Calculated properties

Compound  Symmetry  Functional  Shear modulus μ [GPa]  Young's modulus of elasticity [GPa]
L12 ZrPt3  Pm-3m  DFT-r2SCAN  111  288